Simulation summary

Q: What does r2SCAN+rVV10//rev-vdW-DF2 give for the reaction Zr(CH3O)(MeCp)2(CH3)* + H* → Zr(CH3O)(MeCp)2* + CH4* on Al-terminated D023-ZrAl3(110) (remark: the same calculation in rev-vdW-DF2 missed its lab check)?
A: The activation energy Ea (reference: reactants adsorbed separately) is 0.71 eV.

Task: estimate the optB88-vdW//rev-vdW-DF2 result for the reaction Rh(Me-amd)(CO)2* + O* → Rh(CH3NC(CH3)NCH2)(CO)2* + OH* on Rh(111) precovered with 10.2 O per nm² (1.57 nm² cell, Me-amd: N,N'-dimethylacetamidinate) (remark: the same calculation in rev-vdW-DF2 missed its lab check on clean surfaces' barriers; the barrier may be too high, as the path starts above the reactants' lowest state).
Answer: activation energy Ea (reference: reactants adsorbed separately) 1.18 eV

Q: What does RPBE//rev-vdW-DF2 give for the elementary step CCHCHCHO* + O* → CCHCHCO* + OH* on Pt(111)?
A: The activation energy Ea (reference: reactants adsorbed separately) is 0.97 eV.

Task: estimate the optB88-vdW//rev-vdW-DF2 result for the WCl5* + Si* → WCl4* + SiCl* step on Si-terminated tetragonal WSi2(112) bearing a Si precoverage of 14.5 atoms per nm² (A = 1.24 nm²) (remark: the same calculation in rev-vdW-DF2 missed its lab check on clean surfaces' barriers; the barrier may be too high, as the path starts above the reactants' lowest state; the surface itself rearranges; the search may have missed a lower arrangement of the layer; the path may rise further; only an estimate, as no saddle converged; further bonds break past the saddle).
Answer: activation energy Ea (reference: reactants adsorbed separately) 1.62 eV

Task: estimate the optB88-vdW//rev-vdW-DF2 result for the reaction IrCl(CO)3* + Si* → Ir(CO)3* + SiCl* on Ir(111) precovered with 7.8 Si per nm² (1.03 nm² cell) (remark: the same calculation in rev-vdW-DF2 missed its lab check on clean surfaces' barriers; a bond is so stretched that an adsorbate may be little more than its pieces; it may split as it lands; the barrier may be far too high, as the path may not begin at the reactant's lowest pose; only an estimate, as no saddle converged).
Answer: activation energy Ea (reference: reactants adsorbed separately) 0.89 eV

Q: What does rev-vdW-DF2 give for the reaction NiCl2* + Al* → AlCl* + NiCl* on Al-terminated Ni2Al3(10-11) (remark: this method missed its lab check; the saddle is only one stage's, and another may be higher; DFT didn't follow the whole path)?
A: The activation energy Ea (reference: reactants adsorbed separately) is 0.78 eV.

Q: What does optB88-vdW//rev-vdW-DF2 give for the reaction Al(CH3CH(CH2)CH3)3Cl* + Cu* → Al(CH3CH(CH2)CH3)2Cl* + Cu(CH3CH(CH2)CH3)* on Al/Cu-terminated θ-CuAl2(101) (remark: the same calculation in rev-vdW-DF2 missed its lab check; only an estimate, as no saddle converged)?
A: The activation energy Ea (reference: reactants adsorbed separately) is 0.61 eV.

Q: What does rev-vdW-DF2 give for the elementary reaction MoF6(ads) + SiCl3(ads) → MoF5(ads) + SiCl3F(ads) on Si-terminated hex-MoSi2(10-11) (remark: this method missed its lab check; the surface itself rearranges; only an estimate, as no saddle converged; further bonds break past the saddle)?
A: The activation energy Ea (reference: reactants adsorbed separately) is 1.00 eV.

Q: What does r2SCAN+rVV10//rev-vdW-DF2 give for Al(N(CH3)2)2* + NiCl2* → Al(N(CH3)2)2Cl* + NiCl* on the Al-terminated NiAl(100) surface (remark: the same calculation in rev-vdW-DF2 missed its lab check; the saddle is only one stage's, and another may be higher; DFT didn't follow the whole path)?
A: The activation energy Ea (reference: reactants adsorbed separately) is 0.70 eV.

Q: What does rev-vdW-DF2 give for the reaction MoF5* + Si* → MoF4* + SiF* on Si-terminated Mo5Si3(110) (remark: this method missed its lab check; a much lower path may exist)?
A: The activation energy Ea (reference: reactants adsorbed separately) is 1.27 eV.

Task: estimate the r2SCAN+rVV10//rev-vdW-DF2 result for the reaction NH3* + Br* → NH2* + HBr* on Si/Ti-terminated C54-TiSi2(131) (axes a < b < c) (remark: the same calculation in rev-vdW-DF2 missed its lab check).
Answer: activation energy Ea (reference: reactants adsorbed separately) 2.26 eV

Q: What does rev-vdW-DF2 give for the reaction of adsorbed CH3OH with adsorbed Cl to give adsorbed CH3O and adsorbed HCl on Mo(110) pre-covered with 8.9 Cl atoms per nm² (A = 1.12 nm²) (remark: this method missed its lab check on clean surfaces' barriers; the saddle has no imaginary mode on a rigid slab)?
A: The activation energy Ea (reference: reactants adsorbed separately) is 0.67 eV.

Q: What does RPBE//rev-vdW-DF2 give for the reaction ZrCpCl3* + Si* → ZrCpCl2* + SiCl* on Si-terminated ZrSi2(021) (axes c < a < b)?
A: The activation energy Ea (reference: reactants adsorbed separately) is 0.50 eV.

Task: estimate the rev-vdW-DF2 result for the reaction Co(Me-amd)* + O* → Co* + CH3NC(CH3)(O)NCH3* on Co(0001) (Me-amd: N,N'-dimethylacetamidinate) (remark: this method missed its lab check).
Answer: activation energy Ea (reference: reactants adsorbed separately) 1.71 eV

Task: estimate the r2SCAN+rVV10//rev-vdW-DF2 result for Ru(hfac)(ads) + O(ads) → Ru(ads) + CF3C(O)2CHC(CF3)O(ads) on Ru(0001) (hfac: hexafluoroacetylacetonate) (remark: the same calculation in rev-vdW-DF2 missed its lab check; the saddle is only one stage's, and another may be higher; the barrier may be far too high, as the path may not begin at the reactant's lowest pose; DFT didn't follow the whole path).
Answer: activation energy Ea (reference: reactants adsorbed separately) 1.88 eV

Task: estimate the optB88-vdW//rev-vdW-DF2 result for the reaction Si2H6* + Cl* → SiH3SiH2* + HCl* on Ni/Si-terminated NiSi(111) precovered with 6.9 Cl per nm² (1.16 nm² cell) (remark: the same calculation in rev-vdW-DF2 missed its lab check on clean surfaces' barriers; the layer rearranges into a higher form than its reference, and a lower one may exist; the surface itself rearranges).
Answer: activation energy Ea (reference: reactants adsorbed separately) 1.43 eV

Q: What does rev-vdW-DF2 give for the reaction Si2H6* + Cl* → SiH3SiH2* + HCl* on Si-terminated MnP-type RhSi(011) (axes b < a < c) precovered with 8.8 Cl per nm² (A = 1.58 nm²) (remark: this method missed its lab check on clean surfaces' barriers; an adsorbed state may be short-lived; a lower minimum lies just before the saddle; DFT didn't follow the whole path)?
A: The activation energy Ea (reference: reactants adsorbed separately) is 0.66 eV.

Task: estimate the rev-vdW-DF2 result for NH(ads) + O(ads) → OH(ads) + N(ads) on Al/Ru-terminated RuAl(110) (remark: this method missed its lab check).
Answer: activation energy Ea (reference: reactants adsorbed separately) 1.42 eV

Task: estimate the RPBE//rev-vdW-DF2 result for the reaction Si2H6* + F* → SiH3SiH2* + HF* on Ru/Si-terminated CsCl-type RuSi(110) precovered with 12.3 F per nm² (A = 0.97 nm²) (remark: the surface itself rearranges; the layer rearranges into a lower form than its reference; an adsorbed state may be short-lived; it may split as it lands; the layer has a lower arrangement that the search missed; may include a further rebuilding of the surface; only an estimate, as no saddle converged).
Answer: activation energy Ea (reference: reactants adsorbed separately) 2.03 eV

Q: What does r2SCAN+rVV10//rev-vdW-DF2 give for the reaction Ti(N(CH3)2)2Cl2* + H* → Ti(N(CH3)2)2Cl* + HCl* on Si/Ti-terminated Ti5Si3(0001) (remark: the same calculation in rev-vdW-DF2 missed its lab check; run without spin, with rev-vdW-DF2's change with spin added; the program warned about an electronic state; the path's real top is probably higher; probably too high; only an estimate, as no saddle converged)?
A: The activation energy Ea (reference: reactants adsorbed separately) is 3.11 eV.

Q: What does rev-vdW-DF2 give for the reaction Sc(MeCp)2* + H* → Sc(MeCp)* + MeCpH* on Sc/Si-terminated ScSi(010) (axes c < a < b) (MeCpH: 1-methylcyclopentadiene) (remark: this method missed its lab check; the saddle is only one stage's, and another may be higher; DFT didn't follow the whole path)?
A: The activation energy Ea (reference: reactants adsorbed separately) is 2.32 eV.